Calculated properties

Q: What does r²SCAN give for interstitial H in amorphous Ga-Zn oxide (Ga:Zn = 1:5) (150-atom sample no. 3, Fermi level at the conduction band minimum, against ½H2) (remark: a learned potential made the glass; not checked against measurements)?
A: The formation energy at the most stable site (charge +1) is -0.84 eV, the formation energy at the most stable site (charge -1, counting only the hydride at -1) is 0.64 eV and the formation energy at the most stable site (charge -1, as a hydroxyl beside two trapped electrons) is 0.42 eV.

Q: What does RPBE//r2SCAN+rVV10 give for the reaction CH3* + H* → CH4(g) (recombinative desorption) at two neighbouring top atoms (Ga-CH3 and Ga-H) on H-terminated GaN(0001) apart from the reaction site (3/4 ML H, 1.05 nm² supercell) (remark: r2SCAN+rVV10 missed its lab check on barriers)?
A: The activation barrier is 2.37 eV and the reverse barrier (from the adsorbed products) is 0.71 eV.

Q: What does r2SCAN on r2SCAN+rVV10 geometries give for the reaction B-O + HF → B-F + H-O of one molecule with one B-O bond in BSG (Si30B8O72, B:Si = 4:15) (one typical scissile bond of 1.36 Å, first coordination shell of the attacked B: 3 O, of the leaving O: 1 B and 1 Si subtending 125°) (remark: barely checked against measurements; the glass is a bond-switching model; probably about 0.2 eV too low, to judge by coupled cluster on molecules; the attacked bond doesn't fully break)?
A: The transition-state energy (relative to the free gas and the empty glass) is 0.77 eV and the activation barrier (from the molecule's lowest state beside the bond) is 1.09 eV.

Q: What does r²SCAN give for rock salt Zn0.67Mg0.33O with Y on 8.33% of the cation sites and compensating vacancies on 4.17% of the cation sites (stress-free, one quasi-random Zn26Mg16Y4O48 cell) (remark: not checked against measurements)?
A: The lattice constant a is 4.308 Å.

Task: estimate the PBEsol ΔSCF on r2SCAN+rVV10 geometries result for a Si atom (bonded to 2 C and 2 N, and to N of the surface) of intact adsorbed SiMe2(NMe2)2 on bare cubic TaN(100), distorted (coverage 0.65 per nm²) (remark: not checked against measurements; the thin slab distorts; the surface is metastable, as it has a lower form; partly dissociated, with a bond stretched by over 18%; the slab is probably too thin, so it may be 0.4 eV off).
Answer: core-level Si 2p3/2 binding-energy shift (relative to Si bonded to 2 N and 2 C in gaseous SiMe2(NMe2)2, after adding the adsorbate-free surface's work function) -0.78 eV

Q: What does HSE06 give for regular Zn–O bond near the interface between amorphous InGaZn4O7 and amorphous HfO2 on top of it (0.2 Å into the amorphous HfO2 from interface 1, total charge 0, reaction: among the atoms of Zn-O + H2O, a step that breaks O-Hf and O-H and forms Ga-O, Zn-O, Zn-O, O-Hf and O-H) (remark: one path at one site in one model; a more direct path may be much lower; an end point may not be fully relaxed; not checked against measurements)?
A: The forward barrier is 0.77 eV.

Task: estimate the CCSD(T)//ωB97X-D3(BJ) result for the vapor-phase elimination of atomic F from C2F5I to give CF3CFI (parent molecule: pentafluoroiodoethane) (remark: not checked against measurements).
Answer: bond dissociation energy at 0 K 4.86 eV

Task: estimate the r2SCAN+rVV10 result for polar o-HfO2 with 3.12% of the cations replaced by Ni and 1.56% of the O sites left vacant as compensation (stress-free, Hf31NiO63 SQS supercell, one configuration).
Answer: mean static permittivity (at fixed strain) 20.5, static permittivity along the long axis a (at fixed strain) 18.5, static permittivity along b (at fixed strain) 22.0 and static permittivity along the polar axis c (at fixed strain) 21.2